Calculated properties

Ni(CH2CHCH2)2_ad → Ni(CH2CHCH2)_ad + CH2CHCH2_ad on I-precovered NiSi2(111) (Si-term., 5.2 I_ad/nm²), 1.15 nm² cell by harmonic transition-state theory on optB88-vdW//rev-vdW-DF2 (remark: the same calculation in rev-vdW-DF2 missed its lab check on clean surfaces' barriers; may be too fast, as any rise to the separated fragments isn't counted) => log10 kf(200 °C) in s⁻¹ 11.8, log10 kf(300 °C) in s⁻¹ 12.1, log10 kf(400 °C) in s⁻¹ 12.3, log10 of the reactive sticking coefficient at 300 °C, neglecting site blocking by the layer 0.0
formation of HCOO* and H* from HCOOH* on the Rh(111) slab with Cp preadsorbed at a surface density of 1.3 nm⁻², 1.57 nm² cell by harmonic transition-state theory on optB88-vdW//rev-vdW-DF2 (remark: the same calculation in rev-vdW-DF2 missed its lab check on clean surfaces' barriers) => log10 kf(200 °C) in s⁻¹ 11.7, log10 kf(300 °C) in s⁻¹ 11.9, log10 kf(400 °C) in s⁻¹ 12.1, log10 of the reverse rate coefficient in s⁻¹ per surface site at 300 °C, for unit coverages of the reacting species 5.0